Task: estimate the B3LYP-D4/C-PCM with no outer waters result for MoCl6²⁻ (aq) (triplet state, octahedral geometry) (remark: a species may have a lower form).
Answer: d(Mo–Cl) 2.419 Å

Task: estimate the B3LYP-D4/C-PCM with no outer waters result for the [MoOCl2(OH)2(H2O)]⁻ anion in water (spin doublet, distorted octahedral coordination).
Answer: d(Mo–Cl) 2.454 Å, r(Mo-oxo) 1.685 Å, length of the shortest Mo–OH bond 1.951 Å, longest Mo–OH bond 1.959 Å and Mo–O(water) bond distance 2.500 Å

Q: What does B3LYP-D4/C-PCM with no outer waters give for MoCl(OH)5²⁻ (aq) (triplet state, octahedral geometry)?
A: The d(Mo–Cl) is 2.519 Å, the length of the shortest Mo–OH bond is 2.016 Å and the longest Mo–OH bond is 2.046 Å.

Task: estimate the B3LYP-D4/C-PCM with no outer waters result for [MoCl(OH)(H2O)4]⁺ in aqueous solution (S = 3/2 state in an octahedral environment).
Answer: d(Mo–Cl) 2.423 Å, bond distance between molybdenum and the hydroxyl oxygen 2.006 Å, shortest Mo–O(water) distance 2.173 Å and longest Mo–OH2 bond length 2.234 Å

Q: What does B3LYP-D4/C-PCM with no outer waters give for aqueous-phase [MoCl(H2O)5]2+ (S = 3/2 state in an octahedral environment)?
A: The d(Mo–Cl) is 2.390 Å, the shortest Mo–O(water) distance is 2.149 Å and the longest Mo–OH2 bond length is 2.174 Å.